Simulation summary

- Na2LiCr6O13 (C2/m): PBE+U magnetic moment 0.59 μB per atom
- Pb₃ZrTi₂O₉ (lead zirconium titanium oxide) (P4mm), +0.75% (001) biaxial strain: PBE lattice constant a 3.953 Å, lattice constant c 13.67 Å, density 7.405 g/cm³, mean distance to the nearest neighbour 2.042 Å, shortest distance from Zr to its first shell of neighbours 1.938 Å, longest distance from Zr to its first shell of neighbours 2.075 Å
- 6H-carborundum: PBEsol bulk modulus 222 GPa; vs experiment: bulk modulus 230.2 GPa (6H, pressure derivative fixed at 4, XRD)
- YRu₂P₂ (yttrium ruthenium phosphide) (I4/mmm), -2% uniaxial strain parallel to [001]: PBE density of states within about 0.2 eV of the Fermi level 0.375 states/eV per atom, energy relative to the unstrained cell 4.230 meV/atom, uniaxial stress, positive in tension -4.484 GPa
- LiBiGe₂O₆ (P4/mmm): SevenNet-0 (machine-learned potential) (remark: without LO-TO splitting) highest zone-center phonon 818 cm⁻¹
- Cu₂HgSiTe₄ (I-4): PET-MAD-S 1.6 (machine-learned potential) elastic constant C44 29.51 GPa
- Mg₅SSe₂Te₂ (Imm2): LDA formation energy -1.06 eV per atom
- ordered Hf₀.₅Ti₀.₅O₂ (I-4m2), -0.8% (001) biaxial strain: PBEsol strain normal to the (001) plane 1.113 %
- Mn-Fe-Ga-Bi compound Mn₃Fe₃GaBi (P-6m2): PBEsol magnetic moment 1.45 μB per atom
- Sr-Gd-Cu compound SrGdCu₁₀ (P6/mmm): PBE magnetic moment 0.60 μB per atom
- MoP2 (C2/m), +2% uniaxial strain along [010], other dimensions held: PBEsol density of states within about 0.2 eV of the Fermi level 0.256 states/eV per atom, energy relative to the unstrained cell 5.547 meV/atom, uniaxial stress, positive in tension 6.125 GPa
- IrCo3 (Cmmm): TPSS density of states within about 0.2 eV of the Fermi level 1.285 states/eV per atom, mean Fermi velocity 3.049 10⁵ m/s, spin polarisation near the Fermi level -53.51 %, largest spin moment on one atom 1.875 μB
- TiO2 (P6222): MS2 theoretical band gap 3.71 eV; vs experiment: TiO2 (phase not stated): band gap 3.2 eV (bulk)
- Ru-Pt-Cu-Al compound Ru₂PtCuAl₂ (P4mm): SevenNet-0 (machine-learned potential) (remark: not the ground state) formation energy -0.43 eV per atom
- In₆SbBi₅ (Pmm2), +2% (001) biaxial strain, out-of-plane dimension fixed: PBE energy relative to the unstrained cell 6.645 meV/atom, mean in-plane stress, positive in tension 1.672 GPa
- Ti-Co-Ni-Cu compound Ti₄CoNiCu₂ (P4mm), +3.6% (110) biaxial strain, out-of-plane dimension fixed: r2SCAN density of states within about 0.2 eV of the Fermi level 0.798 states/eV per atom, spin polarisation near the Fermi level -15.90 %, largest spin moment on one atom 1.627 μB